Formula; Space group; System; Method; Remark; Result; observed
titanium platinum oxide Ti3PtO; I4/mcm; neutral O vacancy (V(O)), 40-atom cell; optB88-vdW; -; density of states within about 0.4 eV of the Fermi energy 1.037 states/eV per atom; -
Ge4Pb3SiSn8; Pm; -; LDA; -; density of states within about 0.4 eV of the Fermi energy 0.151 states/eV per atom; -
Ba-Mg-In-Ga compound BaMgIn2Ga2; P-3m1; -; PBEsol; -; "density of states within about 0.4 eV of the Fermi energy 0.490 states/eV per atom; energy relative to the composition-weighted average of BaMgGa4 and BaMgIn4 in their P6/mmm forms 15.00 meV/atom"; -
Ge9C; Cm; neutral Ge interstitial, 30-atom cell; HSE06; -; density of states within about 0.4 eV of the Fermi energy 0.087 states/eV per atom; -
scandium zirconium oxide Sc3ZrO6; P21/m; neutral Sc vacancy (V(Sc)) (site 1 of 3), 40-atom cell; PBEsol; -; density of states within about 0.4 eV of the Fermi energy 0.058 states/eV per atom; -
Au-Ag-Zn compound AuAg5Zn6; P-1; neutral Au on the Ag site (Au(Ag)) (site 3 of 3), 24-atom cell; HSE06; doubtful: the k-mesh, or the interpolation on it, may be too coarse; density of states within about 0.4 eV of the Fermi energy 0.203 states/eV per atom; -
Sc-Pd-Zn compound ScPd14Zn; P4/mmm; -; r2SCAN+SOC; -; density of states within about 0.4 eV of the Fermi energy 1.026 states/eV per atom; -
Y4ZnC2Bi; P-6m2; -; SCAN+rVV10; -; density of states within about 0.4 eV of the Fermi energy 0.563 states/eV per atom; -
Nb-Ni-Al compound NbNiAl2; I-4m2; -; HSE06; -; density of states within about 0.4 eV of the Fermi energy 0.620 states/eV per atom; -
Ag-Cu-Al compound Ag5CuAl4; Pm; Au dopant on an Ag site (Au(Ag)) (site 4 of 5), 1 in 20; PBEsol; -; density of states within about 0.4 eV of the Fermi energy 0.264 states/eV per atom; -
C2Mo3N2Nb; P-6m2; neutral N vacancy (V(N)), 32-atom cell; PBEsol; -; density of states within about 0.4 eV of the Fermi energy 0.331 states/eV per atom; -
Mg-Fe-Ir compound MgFeIr2; Fm-3m; neutral Fe vacancy (V(Fe)), 32-atom cell; r2SCAN; -; "density of states within about 0.4 eV of the Fermi energy 0.627 states/eV per atom; spin polarisation in the vicinity of the Fermi level 18.68 %; total spin magnetic moment of the cell 29.76 μ_B; maximum spin magnetic moment on a single atom 3.414 μ_B"; -
molybdenum nickel phosphide MoNiP; Pnma; Cr dopant on a Mo site (Cr(Mo)), 1 in 8; PBEsol; -; "density of states within about 0.4 eV of the Fermi energy 0.745 states/eV per atom; spin polarisation in the vicinity of the Fermi level 3.73 %; total spin magnetic moment of the cell 2.781 μ_B; maximum spin magnetic moment on a single atom 2.138 μ_B"; -
Nb3Mo5; Im-3m; neutral Nb vacancy, 32-atom cell; HSE06; -; density of states within about 0.4 eV of the Fermi energy 0.580 states/eV per atom; -
Ti5VC3N3; Pm; -; r2SCAN; -; density of states within about 0.4 eV of the Fermi energy 0.372 states/eV per atom; -
Ti-Al compound TiAl3; I4/mmm; Hf dopant on a Ti site (Hf(Ti)) (site 1 of 2), 25% Hf; r2SCAN; -; density of states within about 0.4 eV of the Fermi energy 0.340 states/eV per atom; -
Al8C3N4; R-3m; In dopant on an Al site (In(Al)) (next to 1 N), 1 in 24; r2SCAN+D4; -; density of states within about 0.4 eV of the Fermi energy 0.088 states/eV per atom; -
tantalum vanadium tungsten carbide Ta4V5WC5; P3m1; B dopant on a C site (B(C)) (site 1 of 5), 5% B; r2SCAN; -; density of states within about 0.4 eV of the Fermi energy 0.416 states/eV per atom; -
Ag-Rh-Al-Cu compound AgRhAl4Cu4; P4/m; -; SCAN+rVV10; -; density of states within about 0.4 eV of the Fermi energy 0.221 states/eV per atom; -
Sc-Cu-In compound ScCuIn; P63/mmc; neutral Sc interstitial (Sc(i)), 36-atom cell; LDA; -; density of states within about 0.4 eV of the Fermi energy 0.695 states/eV per atom; -
Ru-Al compound Ru2Al3; I4/mmm; Cr dopant on an Al site (Cr(Al)) (next to 6 Al and 8 Ru), 1 in 15; OFR2; -; "density of states within about 0.4 eV of the Fermi energy 0.430 states/eV per atom; spin polarisation in the vicinity of the Fermi level 19.62 %; total spin magnetic moment of the cell 2.31 μ_B; maximum spin magnetic moment on a single atom 2.294 μ_B"; -
Pt2S3Se3Ta; P3m1; -; MS-B86bl; -; density of states within about 0.4 eV of the Fermi energy 0.218 states/eV per atom; -
Ni-Sn compound Ni2Sn; P63/mmc; Pd dopant on a Ni site (Pd(Ni)) (11-fold site), 1 in 24; LDA; -; density of states within about 0.4 eV of the Fermi energy 0.595 states/eV per atom; -
Ir-Rh-Al compound IrRh5Al8; P2/m; -; r2SCAN; -; "density of states within about 0.4 eV of the Fermi energy 0.404 states/eV per atom; energy relative to the composition-weighted average of Ir3Al4 and Rh3Al4 in their R-3m forms 9.856 meV/atom"; -
vanadium tungsten tantalum sulfide VW2TaS8; P3m1; neutral O interstitial (O(i)), 36-atom cell; r2SCAN+D3(BJ); -; "density of states within about 0.4 eV of the Fermi energy 0.229 states/eV per atom; spin polarisation in the vicinity of the Fermi level -22.36 %; total spin magnetic moment of the cell 4.109 μ_B; maximum spin magnetic moment on a single atom 0.977 μ_B"; -
Fe5Ge3; P63/mcm; -; r2SCAN; -; "density of states within about 0.4 eV of the Fermi energy 0.676 states/eV per atom; spin polarisation in the vicinity of the Fermi level -51.61 %; maximum spin magnetic moment on a single atom 2.845 μ_B"; Fe5Ge3 (B8_2, P63/mmc): ordered moment 2.4 μB (for Fe, 0 K, 2c site)
Hf2TaIr; P4/mmm; neutral Ta-on-Ir antisite, 32-atom cell; HSE03; -; density of states within about 0.4 eV of the Fermi energy 0.783 states/eV per atom; -
Lu-Au-In compound LuAuIn; P31m; Ga dopant on an Au site (Ga(Au)) (next to 3 In and 6 Lu), 1 in 9; PBEsol; -; density of states within about 0.4 eV of the Fermi energy 0.349 states/eV per atom; -
ordered In0.5Ga0.5As0.5Sb0.5; P4mm; Si dopant on an As site (Si(As)), 1 in 8; r2SCAN; -; density of states within about 0.4 eV of the Fermi energy 0.348 states/eV per atom; -
lanthanum zirconium germanide LaZrGe; I4/mmm; Ga dopant on a Ge site (Ga(Ge)), 1 in 10; HSE06; -; density of states within about 0.4 eV of the Fermi energy 1.051 states/eV per atom; -
Nb-Pt compound NbPt2; Fmmm; -; PBEsol; -; density of states within about 0.4 eV of the Fermi energy 0.474 states/eV per atom; -
Mg-Au compound Mg5Au3; I4/mcm; Zn dopant on an Au site (Zn(Au)) (next to 10 Mg), 8.33% Zn; r2SCAN; -; density of states within about 0.4 eV of the Fermi energy 0.250 states/eV per atom; -